First-principles data

Q: What does DFT (PBE) give for Zr2TaHfN4 (P-6m2) (remark: doubtful: it includes the strain energy of another functional's geometry)?
A: The E_f is -1.72 eV per atom.

Task: estimate the PET-MAD-S 1.6 (machine-learned potential) result for BaPb₂As₂ (P3̄m1, no. 164).
Answer: E_f -0.56 eV per atom